DFT results

Task: estimate the r2SCAN result for the tetragonal In4PbBi3 (100) surface [I4/mcm].
Answer: electron work function 3.96 eV

Q: What does r2SCAN give for the orthorhombic Y3Pd2Si3 (130) surface [Cmcm]?
A: The electron work function is 3.61 eV.